Compound & System & Theory & Remark & Result \\
\hline
V_O–H complex near the a-Al$_{2}$O$_{3}$/a-InGa$_{3}$Zn$_{2}$O$_{8}$ interface & d$_{int}$ = 1.1 Å (in a-InGa$_{3}$Zn$_{2}$O$_{8}$, from interface #1) & HSE06 & one site in one model; one charge is only metastable; the passivant doesn't stay bonded at the defect; includes a wider rearrangement of the stack; an unsure charge correction; this method missed its lab check & E$_{t}$ − E$_{v}$ (+3/+2), a-InGa$_{3}$Zn$_{2}$O$_{8}$ 4.16 eV \\
O-deficient site (V_O) with 2 H added, close to the a-HfO$_{2}$/a-InGa$_{3}$Zn$_{2}$O$_{8}$ interface & d$_{int}$ = 0.1 Å (in a-HfO$_{2}$, from interface #2) & TASK & one site in one model; the glass itself may hold the carrier; the passivant doesn't stay bonded at the defect; includes a wider rearrangement of the stack; the same calculation in HSE06 missed its lab check & E$_{t}$ − E$_{v}$ (+4/+2), a-InGa$_{3}$Zn$_{2}$O$_{8}$ 2.23 eV \\